First-principles data

compound	system	theory	number of excess majority-spin electrons at a distance of 1.1 Å	number of excess majority-spin electrons at a distance of 1.2 Å	number of excess majority-spin electrons at a distance of 1.3 Å	number of excess majority-spin electrons at a distance of 1.4 Å	number of excess majority-spin electrons at a distance of 1.5 Å	number of excess majority-spin electrons at a distance of 1.6 Å
neutral Ar atom interacting with a neutral Se atom in vacuum	lowest state identified, spin-unrestricted SCF	scalar-relativistic r²SCAN	0.00	0.00	0.00	0.00	0.00	0.00